[ωB97M-V//ωB97X-D3(BJ)] gas-phase dissociation AuCl(PMe3)⁻ (in loosely held pieces) → Au(PMe3)⁻ (as loosely held pieces) + Cl (remark: not checked against measurements; the ion is at best metastable; a dipole-bound anion wouldn't show in this basis): dissociation energy at 0 K = 3.08 eV
[ωB97M-V//ωB97X-D3(BJ)] gas-phase dissociation BaMe⁺ → Ba⁺ + CH3 (remark: not checked against measurements): dissociation energy at 0 K = 2.41 eV
[ωB97M-V//ωB97X-D3(BJ)] gas-phase fragmentation [ZrO(OH)₂]⁺ → [ZrO(OH)]⁺ + OH (remark: not checked against measurements): dissociation energy at 0 K = 2.59 eV
[ωB97M-V//ωB97X-D3(BJ)] removal of one neutral bromine atom from VBr₄⁺ in vacuum to leave VBr₃⁺ (remark: not checked against measurements; unsure, as CCSD(T) disagrees; the double hybrid and the other functionals disagree): dissociation energy at 0 K = 2.24 eV